Simulation summary

formula & space group & case & method & calculated band gap [eV] \\
\hline
Co$_{4}$Cu$_{3}$Ni & R$\bar{3}$m, No. 166 & - & AM05 & 0.0 \\
Cu$_{2}$GePbS$_{2}$Se$_{2}$ & C2, No. 5 & - & HSE06 hybrid DFT & 1.7 \\
MnIrP & P-62m & - & HSE06 hybrid DFT & 0.0 \\
Hg$_{3}$MgS$_{4}$ & R3m, No. 160 & - & HSE12 & 1.2 \\
S$_{2}$V & P4$_{2}$/mnm, No. 136 & +1.12% shear strain between [001] and [110] & rSCAN & 0.0 \\
AgIn$_{4}$Ni$_{3}$ & P4/mmm, No. 123 & P4/mmm order with 33% unlike pairs & r2SCAN meta-GGA & 0.0 \\
AuRbSe & Cmcm, No. 63 & +1% biaxial strain in the (001) plane & r2SCAN meta-GGA & 2.1 \\
C$_{3}$H$_{12}$GaN & R3m, No. 160 & at 6 GPa & HSE06+D3 & 6.6 \\
HfZn$_{5}$Zr$_{4}$ & P4/mmm, No. 123 & +0.8% uniaxial strain along [100] & DFT (PBEsol) & 0.0 \\
Zr4VN5 & R-3m & - & r2SCAN meta-GGA & 0.0 \\
PtN2 & Pa-3 & -1% biaxial strain in the (111) plane & r2SCAN+rVV10 & 1.7 \\
BeCu$_{4}$Ge$_{2}$Se$_{6}$Te$_{2}$Zn & Pm, No. 6 & +1.6% biaxial strain in the (001) plane & DFT (PBEsol) & 0.0 \\